Computed values

Crystal	Symmetry	System	Theory	Result
tetragonal ordered Hf0.5Ti1.5Pd(110) slab	P4mm, tetragonal	8.8 Å thick film	r²SCAN+rVV10	work function 4.1 eV
tetragonal SrTiO3	-	Ir-on-Ti substitution (IrTi), 1 of 8 replaced	DFT-LDA	net spin moment of the cell 1.001 μB; largest spin moment on one atom 0.537 μB
trigonal SnPtSe4	P-3m1, trigonal	Sb-on-Sn substitution (SbSn), 1 of 4 replaced	optB88-vdW	density of states within about 0.4 eV of the Fermi level 0.258 states/eV per atom
GdInO3	Pnma	neutral Gd vacancy, 40-atom cell	GGA-PBEsol	mean outward shift of the defect site's first shell of neighbours 0.278 Å; largest shift of a host atom 0.442 Å